Computed values

Formula & Space group & Method & Result \\
\hline
breathing pyrochlore Cr$_{4}$CuInS$_{8}$ & - & hybrid DFT (HSE06) & calculated minimum vertical gap between the valence and conduction bands 1.84 eV \\
AgLiLu$_{2}$Mg$_{8}$S$_{12}$ & Pm & hybrid DFT (HSE06) & calculated minimum vertical gap between the valence and conduction bands 3.02 eV \\
Sc(C$_{2}$H$_{3}$O$_{2}$)(OCN)F & P1 & hybrid DFT (HSE06) & calculated minimum vertical gap between the valence and conduction bands 5.88 eV; mass density 1.63 g/cm3; decomposition energy ΔE$_{d}$ (compound minus competing phases) 149 meV atom⁻¹ \\
Ge$_{3}$Ir$_{2}$Te$_{3}$ & R$\bar{3}$ & hybrid DFT (HSE06) & calculated minimum vertical gap between the valence and conduction bands 0.89 eV \\